Computed values

When BiYSe3 (R3m, no. 160) is calculated with perturbation theory (r2SCAN), the ε_inf specified in the AMSET settings is 9.6.

We ran r2SCAN on PdCd2In (P63/mmc) and found that its net magnetization is 0.00 μB/atom.

We ran r2SCAN on a MoNa3N3(010) slab (Cc, no. 9) and found that its E_surf is 0.68 J m⁻².

We ran r2SCAN on CaCu5-type Ni5La and found that its formation energy is -0.23 eV/atom. When it is measured, the formation enthalpy is -158.9 kJ/mol (298 K).

We ran r2SCAN with independent particles and HSE06's gap on Ga2S5 (C2/m, no. 12) and found that its spread of the absorption onset energy E_onset between polarisations is 0.61 eV, its independent-particle electronic dielectric constant is 8.11, its maximum theoretical power conversion efficiency (PCE) of a solar absorber layer 500 nm thick is 6.8 % and its optical absorption coefficient α at 589 nm is 0.00 per μm.

We ran MPB, on r2SCAN with the gap of HSE06 on Al2MgO4 spinel and found that its short-wavelength limit of anomalous group-velocity dispersion in a waveguide is 560 nm.

We ran r2SCAN on an InCd2NaTe4(102) slab (I-42m, no. 121) and found that its E_surf is 0.27 J m⁻².

When Sn3Zr5O (P63/mcm, no. 193) is calculated with r2SCAN, the mass density is 7.74 g/cc, the energy relative to competing phases is 13 meV per atom, the cohesive energy (E_coh) is 5.71 eV/atom and the total density of states (TDOS) at E_F is 0.55 per eV per atom.

We ran Boltzmann equation in r2SCAN on CdBeSi2As4 (I-4, no. 82) and found that its wave-like tunneling fraction of the lattice thermal conductivity at 300 K from the Boltzmann transport equation with r2SCAN is 0.34 %, its r2SCAN Boltzmann-transport lattice thermal conductivity anisotropy (highest/lowest direction) at 300 K is 1.23, its worst-direction phonon thermal conductivity k_ph at 300 K (Boltzmann transport, r2SCAN) is 14.47 W m⁻¹ K⁻¹, its mean relative phonon linewidth at 300 K (BTE, r2SCAN) is 0.51 % and its directionally averaged lattice thermal conductivity κ_L at 300 K from the r2SCAN phonon BTE is 16.66 W m⁻¹ K⁻¹.

We ran r2SCAN on Os2YSi2 (I4/mmm, no. 139) and found that its atomic volume is 16.7 A^3/atom.

When Sc2GeO5 (C2/c, no. 15) (temperature: 300) is calculated with HSE06, the largest principal value of the lattice thermal conductivity tensor at 300 K (HSE06, phonon BTE) is 10.73 W m⁻¹ K⁻¹, the average lattice thermal conductivity without isotope scattering at 300 K from the Boltzmann transport equation using HSE06 is 9.92 W m⁻¹ K⁻¹, the HSE06-BTE ratio of four-phonon to total scattering for heat-conducting modes at T = 300 K is 3.0 % and the MFP below which phonons contribute 50% of κ_lat at 300 K (HSE06, BTE) is 81.7 nm.

We ran r2SCAN on AlDyCO (P63mc, no. 186) and found that its G is 108 GPa and its modulus of elasticity in tension is 267 GPa.